{"compound": "Ac₄Cd₄As₃PO₄", "space_group": "I4mm, tetragonal", "method": "rSCAN", "remark": "doubtful: it includes the strain energy of another functional's geometry", "formation energy per atom [eV atom⁻¹]": -2.03}
{"compound": "Hg2Zn3S5", "space_group": "Imm2", "system": "(100) surface, 5.9 Å film", "method": "HISS+SOC", "remark": "doubtful: it includes the strain energy of another functional's geometry", "E_surf [J/m²]": 0.41}
{"compound": "Nb3Mo13", "space_group": "Pm-3m", "system": "neutral Mo vacancy (site 4 of 4), 32-atom cell, Mo-rich", "method": "PBEsol", "remark": "doubtful", "E_f [eV]": 3.49}
{"compound": "CaBiO₃", "space_group": "P2₁/c, monoclinic", "system": "(010) surface plane, 9.0 Å slab", "method": "TM", "remark": "doubtful: it includes the strain energy of another functional's geometry", "E_surf [J/m²]": 0.87}
{"compound": "C49-titanium disilicide", "system": "neutral missing Si atom (8-fold site), 30-site supercell", "method": "LDA", "electronic DOS in a window of about ±0.4 eV centered on the Fermi energy [states/eV per atom]": 0.336}
{"compound": "NbCo", "space_group": "P6₃/mmc, hexagonal", "method": "BEEF-vdW", "electronic DOS in a window of about ±0.4 eV centered on the Fermi energy [states/eV per atom]": 1.219}
{"compound": "Ti₄Hf₃C₃N₄", "space_group": "I4mm, tetragonal", "method": "r2SCAN", "electronic DOS in a window of about ±0.4 eV centered on the Fermi energy [states/eV per atom]": 0.312}
{"compound": "monoclinic aluminum niobate", "system": "Sn atom occupying a Nb lattice site, 16.7% Sn substitution", "method": "r2SCAN", "calculated maximum bandgap in the neighbourhood of the Fermi energy [eV]": 3.083, "calculated energy separation between the highest filled and lowest empty states [eV]": 0.996}
{"compound": "tetragonal Nb₄N₃", "method": "WC", "electronic DOS in a window of about ±0.4 eV centered on the Fermi energy [states/eV per atom]": 0.400}
{"compound": "CaGaI₃", "space_group": "C2/m, monoclinic", "method": "r2SCAN", "remark": "doubtful", "CBM effective mass [m_e]": 0.73}
{"compound": "MgCu₂SnTe₄", "space_group": "P4̄2m, tetragonal", "system": "neutral Te antisite on the Sn site, 32-atom simulation cell, with respect to the elemental phases", "method": "BEEF-vdW", "remark": "doubtful: it includes the strain energy of another functional's geometry", "E_f [eV]": 1.43}
{"compound": "ordered In₀.₇₅Ga₀.₂₅P₀.₃₇₅As₀.₆₂₅", "space_group": "P1, triclinic", "system": "neutral missing In atom (site 5 of 6), 32-atom simulation cell, with respect to the elemental phases", "method": "optB88-vdW", "remark": "doubtful: it includes the strain energy of another functional's geometry", "E_f [eV]": 2.99}
{"compound": "LaScNi₁₀", "space_group": "Pmmm, orthorhombic", "system": "neutral missing Ni atom (site 5 of 5), 24-atom simulation cell, with respect to the elemental phases", "method": "WC", "remark": "doubtful: it includes the strain energy of another functional's geometry", "E_f [eV]": 2.07}
{"compound": "La6GeSe5", "space_group": "C2/m", "system": "I substituting for Se (site 3 of 3), 1 in 15", "method": "PBEsol", "substitution energy [eV]": 1.61}
{"compound": "Hf₂B₃", "space_group": "Cmcm, orthorhombic", "method": "PET-MAD-S 1.6 (machine-learned potential)", "bulk modulus B0 [GPa]": 183}
{"compound": "KTlCl₄", "space_group": "I4₁/a, tetragonal", "system": "(001) surface plane, 3.8 Å slab", "method": "PET-OMat-S (machine-learned potential)", "E_surf [J/m²]": 0.06}